First-principles data

compound & space group & method & result \\
\hline
terbium tin sulfide Tb$_{2}$SnS$_{5}$ & #55 & r2SCAN meta-GGA & enthalpy of formation -1.68 eV/atom \\
manganese rhodium aluminum germanide Mn$_{2}$Rh$_{4}$AlGe & #123 & r2SCAN meta-GGA & volume per atom 13.6 Å³/atom \\
cobalt manganese fluoride CoMn$_{2}$F$_{6}$ & #162 & r2SCAN meta-GGA & volume per atom 12.2 Å³/atom \\
zinc manganese selenide ZnMnSe$_{2}$ & #122 & r2SCAN+rVV10 & enthalpy of formation -0.86 eV/atom \\